Formula & Symmetry & Functional & Calculated band gap [eV] \\
\hline
Li$_4$Pa$_3$S$_8$ & #5 & HSE06 & 1.96 \\
C26H20FeN10O4S2 & P-1 & HSE06 & 1.82 \\
barium oxalate (BaC$_2$O$_4$) & #2 & r2SCAN & 3.61 \\
Cu$_2$CdSiTeSe$_3$ & #8 & HSE06 & 1.38 \\